| compound | symmetry | case | experiment | method | remark | result |
|---|---|---|---|---|---|---|
| Ga₂Li₃ | R3̄m | - | - | PBE | - | calculated VBM–CBM gap 0.00 eV |
| PtS₄Zr | P3̄m1 | - | - | PBEsol | doubtful: it includes the strain energy of another functional's geometry | ΔE_f -1.01 eV per atom |
| Sn3Ge4C | P3m1 | -2.25% biaxial strain in the (10-10) plane | - | LDA | - | mean atomic volume 22.0 Å^3/atom |
| L12 FePd₃ | - | - | band gap 0 eV (a metal, no gap) | TPSS | - | calculated VBM–CBM gap 0.00 eV |